[r2SCAN+rVV10] amorphous SiO2 with 4.1 OH per nm², reaction O-H* + PCl3 → O-PCl2* + HCl, 1.45 nm² cell (remark: one patch of a glass that a learned potential made; the slab has a lower form): H-Cl distance at the transition state (a bond that the reaction forms) = 2.66 Å, P-O distance at the transition state (a bond that the reaction forms) = 2.47 Å, H-O distance at the transition state (a bond that the reaction forms) = 1.58 Å, O-H distance at the transition state (a bond that the reaction breaks, shorter of two) = 0.97 Å, O-H distance at the transition state (a bond that the reaction breaks, longer of two) = 1.00 Å, P-Cl distance at the transition state (a bond that the reaction breaks) = 2.37 Å